Task: estimate the ωB97M-V/C-PCM//B3LYP-D4 result for the oxidation by aqueous H2O2 of the Si–Si bond in silicon modeled as a Si(SiH3)3–SiH3 cluster (with 3 extra water molecules treated explicitly, 1 mol L⁻¹ etchant, oxidation via a multistep mechanism) (remark: this method missed its lab check).
Answer: Gibbs energy of the reactant complex relative to the separated reactants (25 °C) 37.7 kJ/mol, Gibbs energy of the intermediate relative to the separated reactants (with the bond whole, 25 °C) 112.3 kJ/mol, Gibbs energy of the second transition state relative to the separated reactants (Si-O forms, Si-Si breaks, O-O breaks and H transfer, 25 °C) 140.7 kJ/mol and Gibbs energy of the product complex relative to the separated reactants (25 °C) -435.0 kJ/mol

Task: estimate the DFT-LDA result for HfO2 with the monoclinic P21/c crystal structure (lattice-matched to the polar phase's (001) plane under -1% biaxial strain, in its own preferred orientation by energy) (remark: not checked against measurements).
Answer: shortest edge of the pseudocubic cell 4.928 Å, middle edge of the pseudocubic cell 5.131 Å and longest edge of the pseudocubic cell 5.248 Å